Within r²SCAN, an O atom (bonded to 1 In and 2 Zn; 2.67 Å from the defect) at an O vacancy (charge +2; the missing O was bonded to 1 In, 1 Ga and 1 Zn; nearest metals Ga at 2.1 Å, Zn at 2.1 Å, In at 2.5 Å, Ga at 3.0 Å and Zn at 3.4 Å) in a-InGaZnO4 (remark: such values missed their lab check; a learned potential made the glass) is found to have a C_Q (e²qQ/h) of ¹⁷O of 5.08 MHz and an EFG asymmetry parameter η of 0.64.